Simulation summary

gas-phase dissociative ionization e⁻ + InMeF → InF + CH3⁺ + 2 e⁻ / B2GP-PLYP-D3(BJ)//ωB97X-D3(BJ) (remark: not checked against measurements) / thermodynamic threshold (T = 0 K): 10.19 eV
dissociative electron capture by gaseous TiCl3(NC4H8) to give TiCl2(NC4H8)⁻ and atomic chlorine, ligand: pyrrolidino / ωB97M-V//ωB97X-D3(BJ) (remark: not checked against measurements) / thermodynamic threshold (T = 0 K): 2.70 eV
the gas-phase ion-pair formation e⁻ + PEt2 → PEt⁻ + C2H5⁺ + e⁻ / r²SCAN-D4//ωB97X-D3(BJ) (remark: not checked against measurements) / thermodynamic threshold (T = 0 K): 10.17 eV
NbOF + O⁺ + 2e⁻ channel in the electron ionization of gas-phase NbO2F / B2GP-PLYP-D3(BJ)//ωB97X-D3(BJ) (remark: not checked against measurements) / thermodynamic threshold (T = 0 K): 20.60 eV